AsSn3Te2 (space group C2/c)
functional: r2SCAN+rVV10
electronic density of states N(EF) with SO coupling: 0.46 per eV per atom